{"compound": "tetragonal Ca2LaCu", "space_group": "P4mm", "system": "(110) surface, thickness t = 7.6 Å", "method": "HSE06 hybrid DFT", "work function [eV]": 2.86}
{"compound": "ordered GeS1.5Te0.25Se0.25", "system": "2D slab", "method": "DFT (PBEsol)", "density of states within about 0.4 eV of the Fermi level [states/eV per atom]": 0.205}
{"compound": "Y3Sn4", "space_group": "Cmcm", "method": "PET-MAD-S 1.6 (machine-learned potential)", "shear modulus (Hill average) [GPa]": 35.04, "Young's modulus (Hill average) [GPa]": 88.34, "highest zone-centre vibration of the computed cell [cm⁻¹]": 178.1, "Poisson's ratio (Hill average)": 0.260, "longitudinal speed of sound in a polycrystal [km/s]": 4.107, "transverse speed of sound in a polycrystal [km/s]": 2.337}
{"compound": "Mn3ReAl2", "space_group": "Amm2", "method": "HSE06 hybrid DFT", "calculated band gap [eV]": 0.00}
{"compound": "CeO2", "system": "(111) film, about 9 Å thick, with Se for the outermost O", "method": "MS0", "electron affinity [eV]": 6.41}
{"compound": "KLa2TaO6", "space_group": "R3", "system": "Ba substituting for K, 1 in 4", "method": "DFT-LDA", "remark": "doubtful: it includes the strain energy of another functional's geometry", "substitution energy [eV]": -0.74}
{"compound": "rhombohedral Fe4Co3", "space_group": "R-3m", "method": "HSE06 hybrid DFT", "remark": "doubtful: it includes the strain energy of another functional's geometry", "formation energy [eV/atom]": -0.34}
{"compound": "hexagonal Mg2Cu3Zn", "space_group": "P63/mmc", "system": "neutral antisite Mg on the Zn sublattice, 36 atoms per supercell, pure elements as reference", "method": "HSE06 hybrid DFT", "remark": "doubtful: it includes the strain energy of another functional's geometry", "formation energy [eV]": 0.59}
{"compound": "BaCu2In", "space_group": "R-3m", "method": "PET-OMat-S (machine-learned potential)", "elastic constant C44 [GPa]": 9.36, "Poisson's ratio (Hill average)": 0.347, "longitudinal speed of sound in a polycrystal [km/s]": 3.218, "transverse speed of sound in a polycrystal [km/s]": 1.556, "elastic Debye temperature [K]": 177.3}
{"compound": "hexagonal Ca2Cu3Zn", "space_group": "P63/mmc", "system": "(10-10) surface, thickness t = 9.2 Å", "method": "r2SCAN meta-GGA", "mean distance to the nearest neighbour [Å]": 2.638, "distance between the film's outermost nuclei [Å]": 8.082, "shortest distance between two atoms [Å]": 2.433}
{"compound": "monoclinic Sc5S6", "space_group": "C2/m", "system": "In atom occupying a Sc lattice site (site 3 of 3), 1 in every 15 substituted", "method": "r2SCAN+rVV10", "substitution energy [eV]": 4.44}
{"compound": "La5Zn3", "space_group": "P4/mmm", "system": "neutral Zn interstitial, 32-atom cell, Zn-rich", "method": "r2SCAN meta-GGA", "formation energy [eV]": 0.54}
{"compound": "monoclinic ordered W0.25Mo0.75S0.75Se1.25", "space_group": "Cm", "system": "neutral Mo vacancy (next to 4 S and 2 Se), 24-atom simulation cell", "method": "HSE06+D3(BJ)", "calculated widest gap near the Fermi level [eV]": 0.452, "calculated gap between filled and empty levels [eV]": 0.452}
{"compound": "trirutile-type MgBi2O6", "experimental value": "band gap = 1.8 eV (approximate, n-type conducting)", "method": "HISS+SOC", "remark": "doubtful", "calculated widest gap near the Fermi level [eV]": 2.384}
{"compound": "tetragonal ZrTi2In5", "space_group": "I4/mmm", "system": "(100) surface, thickness t = 10.6 Å", "method": "PET-OMat-S (machine-learned potential)", "surface energy [J/m2]": 1.05}
{"compound": "tetragonal Y3Te2Se", "space_group": "I4/mmm", "system": "(001) surface, thickness t = 9.1 Å", "method": "r2SCAN+SOC", "remark": "doubtful: it includes the strain energy of another functional's geometry", "surface energy [J/m2]": 0.24}
{"compound": "InAu2Sb", "space_group": "P4/mmm", "method": "HSE06 hybrid DFT", "remark": "doubtful: it includes the strain energy of another functional's geometry", "formation energy [eV/atom]": -0.07}
{"compound": "trigonal AgCuAl2", "space_group": "P3m1", "system": "In atom occupying an Al lattice site (next to 3 Ag and 9 Al), 1 in every 18 substituted", "method": "vdW-DF3-opt2", "remark": "doubtful: it includes the strain energy of another functional's geometry", "substitution energy [eV]": 0.74}
{"compound": "Ca2MgAu4Ga3", "space_group": "P-4m2", "system": "neutral Au vacancy (site 3 of 3), 30-atom cell", "method": "HSE03", "density of states within about 0.4 eV of the Fermi level [states/eV per atom]": 0.391}
{"compound": "orthorhombic La5Sn2Ge", "space_group": "Pbam", "system": "(010) surface, thickness t = 12.7 Å", "method": "vdW-DF2", "remark": "doubtful: it includes the strain energy of another functional's geometry", "surface energy [J/m2]": 0.97}
{"compound": "Hf5IrGa2", "space_group": "Fmmm", "method": "HISS", "density of states within about 0.4 eV of the Fermi level [states/eV per atom]": 0.743}
{"compound": "BaCa6Mg2", "space_group": "P4/mmm", "system": "neutral Mg vacancy, 36-atom cell, from the pure elements", "method": "r2SCAN meta-GGA", "formation energy [eV]": 0.29}
{"compound": "tetragonal Au2Ag2SnBi", "space_group": "I4mm", "system": "neutral Bi vacancy, 30-atom simulation cell", "method": "SG4", "density of states within about 0.4 eV of the Fermi level [states/eV per atom]": 0.360}
{"compound": "tetragonal Nb4N3", "system": "Fe atom occupying a Nb lattice site (5-fold site), 1 in every 20 substituted", "method": "r2SCAN+rVV10", "density of states within about 0.4 eV of the Fermi level [states/eV per atom]": 0.386, "spin polarisation near the Fermi level [%]": -0.93, "net spin moment of the cell [μB]": 3.422, "largest spin moment on one atom [μB]": 3.185}
{"compound": "SrAu2AgGe", "system": "slab model of the (010) surface, thickness ≈ 9 Å, indexed as {100} in the underlying tetragonal cell, Sn substituted for the outermost Ge", "method": "r2SCAN meta-GGA", "work function [eV]": 3.67}
{"compound": "trigonal Ta2NbSi3C6", "space_group": "P3m1", "system": "N atom occupying a C lattice site (site 6 of 6), 1 in every 24 substituted", "method": "r2SCAN meta-GGA", "density of states within about 0.4 eV of the Fermi level [states/eV per atom]": 0.149}
{"compound": "hexagonal Ni6In2SnSb", "space_group": "P-6m2", "method": "DFT-LDA", "remark": "doubtful: it includes the strain energy of another functional's geometry", "formation energy [eV/atom]": -0.17}
{"compound": "orthorhombic MnFe2PtNi4", "space_group": "Amm2", "method": "r2SCAN meta-GGA", "bulk modulus [GPa]": 190}
{"compound": "Ga4BP4Sb", "system": "slab model of the (11-20) surface, with a thickness of about 8 Å, orientation given in the ordered crystal's own axes", "method": "DFT (PBEsol)", "electron affinity [eV]": 4.42}
{"compound": "cubic MnFeNiGa", "space_group": "F-43m", "system": "Hg atom occupying a Ga lattice site, 1 in every 8 substituted", "method": "DFT (PBEsol)", "largest spin moment on one atom [μB]": 2.832}
{"compound": "Nb2Au3", "space_group": "I4/mmm", "system": "(110) surface, 4.1 Å film", "method": "HSE06 hybrid DFT", "calculated band gap [eV]": 0.00}
{"compound": "rhombohedral ordered In0.6Ga0.4As0.4Sb0.6", "space_group": "R3m", "system": "(11-20) surface, thickness t = 6.6 Å", "method": "DFT-LDA", "electron affinity [eV]": 4.63}